Simulation summary

Task: estimate the hybrid DFT (HSE06) result for Pt3Ga [I4/mcm].
Answer: density of states within about 0.2 eV of the Fermi energy 0.421 states/eV per atom

Q: What does DFT (r2SCAN) give for TiBi2(101) surface [I4/mcm, No. 140] (11.2 Å thick film)?
A: The density of states within about 0.2 eV of the Fermi energy is 0.627 states/eV per atom.

Task: estimate the hybrid DFT (HSE06) result for Mg2Pd3As2 [C2/m].
Answer: density of states within about 0.2 eV of the Fermi energy 0.301 states/eV per atom

Q: What does hybrid DFT (HSE06) give for Hf2CrB6(10-10) surface [P6/mmm, No. 191] (13.8 Å thick film)?
A: The density of states within about 0.2 eV of the Fermi energy is 0.196 states/eV per atom, the spin polarisation near the Fermi level is -7.26 % and the largest local magnetic moment (spin contribution) is 2.691 μ_B.

Q: What does DFT (PBEsol) give for W3Cr2 [P4/mmm, No. 123]?
A: The density of states within about 0.2 eV of the Fermi energy is 0.603 states/eV per atom, the G_VRH is 133.2 GPa, the Hill Young's modulus EH is 348.6 GPa, the stiffness matrix element C11 is 518.6 GPa, the stiffness matrix element C12 is 190.3 GPa and the stiffness matrix element C13 is 199.5 GPa.

Task: estimate the hybrid DFT (HSE06) result for the (001) surface of Pd8CuGe2 [Immm] (11.5 Å film).
Answer: density of states within about 0.2 eV of the Fermi energy 0.222 states/eV per atom

Q: What does HISS give for Mg2YGa4(001) surface [C2/c, No. 15] (8.7 Å thick film)?
A: The density of states within about 0.2 eV of the Fermi energy is 0.447 states/eV per atom.

Task: estimate the TM result for Ta4Rh5In(110) surface [P4/mmm, No. 123] (8.1 Å thick film).
Answer: density of states within about 0.2 eV of the Fermi energy 0.848 states/eV per atom

Q: What does rev-vdW-DF2 give for TaNb2Al(110) surface [P4/mmm, No. 123] (9.5 Å thick film)?
A: The density of states within about 0.2 eV of the Fermi energy is 0.961 states/eV per atom.

Q: What does DFT (PBEsol) give for the (110) surface of RhCoZnAl [F-43m] (10.3 Å film)?
A: The density of states within about 0.2 eV of the Fermi energy is 0.788 states/eV per atom.

Q: What does hybrid DFT (HSE06) give for V5Sn(100) surface [Cmmm, No. 65] (8.7 Å thick film)?
A: The density of states within about 0.2 eV of the Fermi energy is 0.721 states/eV per atom.

Q: What does DFT (r2SCAN) give for WPt2Cu(110) surface [P4/mmm, No. 123] (3.9 Å thick film)?
A: The density of states within about 0.2 eV of the Fermi energy is 0.804 states/eV per atom.

Q: What does HISS give for a (110)-oriented slab of HfZr2Ag (approximately 9 Å thick, with Nb on the outermost Zr sites)?
A: The density of states within about 0.2 eV of the Fermi energy is 0.901 states/eV per atom.

Task: estimate the optB88-vdW result for CuGaAl(100) surface [P4/nmm, No. 129] (4.1 Å thick film) (remark: doubtful).
Answer: density of states within about 0.2 eV of the Fermi energy 0.384 states/eV per atom

Q: What does HSE12 give for a (001) film of Pd4Au5 (about 12 Å thick ({100} on the underlying cubic axes))?
A: The density of states within about 0.2 eV of the Fermi energy is 0.288 states/eV per atom.

Q: What does hybrid DFT (HSE06) give for MnRhP(001) surface [Pnma, No. 62] (14.0 Å thick film)?
A: The density of states within about 0.2 eV of the Fermi energy is 0.261 states/eV per atom, the spin polarisation near the Fermi level is -6.45 % and the largest local magnetic moment (spin contribution) is 4.075 μ_B.

Task: estimate the MVS result for ScAg4 [I4/m, No. 87].
Answer: density of states within about 0.2 eV of the Fermi energy 0.363 states/eV per atom

Task: estimate the DFT (PBEsol) result for HfPdCu(110) surface [P4/mmm, No. 123] (4.7 Å thick film).
Answer: density of states within about 0.2 eV of the Fermi energy 0.695 states/eV per atom

Q: What does optB88-vdW give for LaPtInGa2 [P4/nmm, No. 129]?
A: The density of states within about 0.2 eV of the Fermi energy is 0.436 states/eV per atom.

Task: estimate the DFT (PBEsol) result for CaYPt2(010) surface [Amm2, No. 38] (9.6 Å thick film).
Answer: density of states within about 0.2 eV of the Fermi energy 0.586 states/eV per atom

Q: What does HISS give for YAlC(110) surface [Cmcm, No. 63] (13.0 Å thick film)?
A: The density of states within about 0.2 eV of the Fermi energy is 0.302 states/eV per atom.

Task: estimate the DFT (PBEsol) result for the (100) surface of RhPt5 [Cmmm] (5.8 Å film) (remark: doubtful).
Answer: density of states within about 0.2 eV of the Fermi energy 1.874 states/eV per atom

Q: What does hybrid DFT (HSE06) give for the (100) surface of ZrSi2 [Cmcm] (9.2 Å film)?
A: The density of states within about 0.2 eV of the Fermi energy is 0.432 states/eV per atom.

Q: What does hybrid DFT (HSE06) give for CuSn4 [P4/nbm, No. 125]?
A: The density of states within about 0.2 eV of the Fermi energy is 0.375 states/eV per atom.